Ba₂InMg₄Zn₃ [P4̄m2] by r2SCAN => V_zz(Ba) -1.05 ×10²¹ V/m², EFG asymmetry parameter η at the Ba site 0.28, magnitude of the Ba quadrupole coupling constant 5.99 MHz, highest NQR transition frequency for Ba 3.03 MHz, V_zz(In) -11.7 ×10²¹ V/m², EFG asymmetry parameter η at the In site 0.00
Cd₃Cl₈Mn [R3̄m] by r2SCAN+U+rVV10 shifted to the HSE06 gap => long-wavelength index of refraction 1.84, optical dielectric constant 3.38, index of refraction at 589 nm 1.87, Δn (long-wavelength limit) 0.044, birefringence Δn at 589 nm 0.048, Abbe value 38
N₅ScZr₄ [I4/m] by r2SCAN => V_zz(Sc) 0.47 ×10²¹ V/m², EFG asymmetry parameter η at the Sc site 0.00, magnitude of the Sc quadrupole coupling constant 2.51 MHz, highest NQR transition frequency for Sc 0.538 MHz, V_zz(Zr) -0.64 ×10²¹ V/m², EFG asymmetry parameter η at the Zr site 0.59
ILiPbSe [R3m] by r2SCAN+rVV10 => enthalpy of formation -0.97 eV atom⁻¹
Zr6SnBi2 [P-62m] by r2SCAN => d_NN(Zr–Sn) 2.82 Å, d_NN(Zr–Bi) 2.96 Å
AgCa₆Zn₂ [Immm] by r2SCAN => plasma energy 2.47 eV, v_F,rms 3.12 ×10⁵ m/s, figure of merit ρ_0λ 28.0 ×10⁻¹⁶ Ω m², minimum plasma frequency 2.17 eV, largest principal plasma frequency 2.86 eV, best-axis ρλ 23.6 ×10⁻¹⁶ Ω m²
LuPo [Fm3̄m] by r2SCAN+rVV10 => unscreened Drude plasma frequency ħω_p 5.64 eV, first (lowest) plasmon energy 2.44 eV, spectral width of the transmission window above the plasmon 0.00 eV, −Re(ε)/Im(ε) at a wavelength of 633 nm 0.58, solar absorptance of an opaque sample 44 %, visible light transmittance of a 10 nm film 66 %
AlBa₂Ga₂ [C2/m] by r2SCAN => reflectivity at 450 nm 55 %, reflectivity at 550 nm 54 %, reflectivity at 633 nm 51 %, reflectivity at 650 nm 51 %
Cl₆OSTi [P1̄] by r2SCAN+U+rVV10 => splitting of the top two valence bands 0.13 eV
BaCsF₆V [Imma] by r2SCAN+U => d_NN(V–F) 1.91 Å, d_NN(Ba–F) 2.51 Å, d_NN(Cs–F) 2.92 Å
BiGaS₄Sr [P2₁/m] by r2SCAN+rVV10 => pressure derivative of the band gap 0.8 meV/GPa, calculated V(dE_g/dV) -0.03 eV, calculated hydrostatic deformation potential of the lowest direct gap (dE/d ln V) 1.30 eV, B 33.5 GPa
MgNiO₃ [Pnma] by r2SCAN+U => average net Bader charge per Mg atom 1.77 e, average net Bader charge per Ni atom 1.54 e, average net Bader charge per O atom -1.10 e